First-principles data

At the MACE-MPA-0+D3(BJ) (machine-learned potential) level, CdZn3Se4 [P-43m] shows an energy of formation of -0.7 eV/atom.